First-principles data

TaNi$_{2}$Al$_{5}$ (space group I4/mmm) by HSE06 => D(E) averaged from about 0.2 eV below to about 0.2 eV above E$_{F}$ 0.201 states/eV per atom
CoNi$_{5}$Si$_{3}$ (space group Amm2) by r2SCAN => D(E) averaged from about 0.2 eV below to about 0.2 eV above E$_{F}$ 0.424 states/eV per atom
TaCoNi$_{2}$ (space group Amm2), (001) in-plane biaxial strain of +3% by TM => D(E) averaged from about 0.2 eV below to about 0.2 eV above E$_{F}$ 0.471 states/eV per atom, strain-induced change in total energy 28.41 meV per atom, average in-plane normal stress (+ tensile, − compressive) 12.36 GPa
YNiMn (space group Pmma) by HSE06 => D(E) averaged from about 0.2 eV below to about 0.2 eV above E$_{F}$ 0.574 states/eV per atom
SrRhIrGe$_{2}$ (space group I$\bar{4}$m2), (110) biaxial strain, ε$_{∥}$ = +1.5%, ε$_{⊥}$ = 0 by r2SCAN => D(E) averaged from about 0.2 eV below to about 0.2 eV above E$_{F}$ 0.248 states/eV per atom, strain-induced change in total energy 5.429 meV per atom, average in-plane normal stress (+ tensile, − compressive) 3.106 GPa
ZrSi$_{3}$CGe$_{3}$ (space group P3m1) by SCAN+rVV10 => D(E) averaged from about 0.2 eV below to about 0.2 eV above E$_{F}$ 0.057 states/eV per atom
Hf5Ti2N3 (space group R-3m) by r2SCAN => D(E) averaged from about 0.2 eV below to about 0.2 eV above E$_{F}$ 0.596 states/eV per atom
SrCaN4 (space group C2), at 8 GPa by r2SCAN => D(E) averaged from about 0.2 eV below to about 0.2 eV above E$_{F}$ 0.395 states/eV per atom